Computed values

- GaAsP (P content 12.5%)/InGaP (In content 81.25%), (001) orientation, at the in-plane lattice constant of GaAs: HSE06 + spin-orbit coupling electron barrier from the first layer into the second -0.148 eV, hole barrier from the first layer into the second 0.311 eV, theoretical first layer's gap 1.40 eV, theoretical second layer's gap 1.56 eV
- P-3m1 SrMg2As2(10-11) on Pmn21 Cu2CdSiSe4(010): r2SCAN+rVV10 work of separation 0.536 J/m², shortest distance across 2.27 Å, interface dipole -0.906 eV
- P4/mmm K2PtCl4(111) on R-3m La2GeI2(0001): r2SCAN+rVV10 with HSE06 band edges valence offset (film less substrate) -1.17 eV, conduction offset (film less substrate) 1.27 eV
- Pr3Rh2Tl3 (space group No. 189): r2SCAN meta-GGA shear modulus 27 GPa, Young's modulus 73 GPa
- lead telluride (110) on rhombohedral barium titanate (11-20): r2SCAN+rVV10 with HSE06 band edges valence offset (film less substrate) 2.75 eV, conduction offset (film less substrate) -0.529 eV
- film of chromium(110) on lanthanum monoselenide (100), coincidence cell 2: r2SCAN+rVV10 work of separation 2.01 J/m², shortest distance across 2.58 Å, contact potential 2.38 eV
- Im-3m V(110) on Ia-3 Y2O3(110): r2SCAN+rVV10 shortest distance across 1.88 Å, interface dipole 3.40 eV
- antimony(0001) deposited on barium fluoride (111): r2SCAN+rVV10 with HSE06 band edges (remark: this method failed a lab check: a barrier's change between two metals on one substrate) electron barrier 3.95 eV, hole barrier 4.88 eV
- Fm-3m Ag(111) on Cmce BaB2Se6(001): r2SCAN+rVV10 shortest distance across 2.66 Å, interface dipole -0.118 eV
- LaRh6Sb4 (space group P-6m2): r2SCAN+rVV10 work of adhesion to MgO(001) by r2SCAN+rVV10 0.67 J/m², wetting ratio with MgO(001) by r2SCAN+rVV10 0.20
- aluminum nitride (10-10) on germanium selenide (100): r2SCAN+rVV10 with HSE06 band edges valence offset (film less substrate) -1.53 eV, conduction offset (film less substrate) 2.79 eV
- magnesium(0001) deposited on lanthanum tantalate (100): r2SCAN+rVV10 with HSE06 band edges (remark: this method failed a lab check: a barrier's change between two metals on one substrate) electron barrier 0.275 eV, hole barrier 4.72 eV
- C49 HfGe2: r2SCAN meta-GGA shear modulus 75 GPa, Young's modulus 187 GPa
- monolayer zirconium triselenide stacked on monolayer gallium(II) sulfide: r2SCAN+rVV10 with HSE06 band edges electron barrier from the lower sheet into the upper -1.03 eV
- P-3m1 PtSe2(0001) on I4/mmm Ca4As2O(001): r2SCAN+rVV10 (remark: this method failed a lab check: work of separation) work of separation 0.635 J/m²
- rubidium iodide (100) on calcium oxide (100): r2SCAN+rVV10 with HSE06 band edges valence offset (film less substrate) -0.723 eV, conduction offset (film less substrate) -1.43 eV